Formula	Space group	System	Functional	Remark	Result
tungsten (W)	Im-3m	W-site Ir impurity at the edge dislocation (b = 1/2⟨111⟩), 1/2⟨111⟩(110) slip system, dislocation line along ⟨112⟩, one defect every 7.7 Å along the dislocation	DFT (PBEsol)	-	nearest-neighbor distance of Ir in the bulk 2.76 Å; Löwdin charge of Ir in the bulk 0.30 e
interstitial Ir atom in amorphous hydrogenated silicon nitride, a-SiN:H, containing 20 at.% H	-	for q = +2, averaged over cells with only the lowest-energy site of each counted	r2SCAN meta-GGA	this method missed its lab check; the glass is a bond-switching model; charge or spin leaves the guest in some cells	shortest interatomic distance from Ir 1.62 Å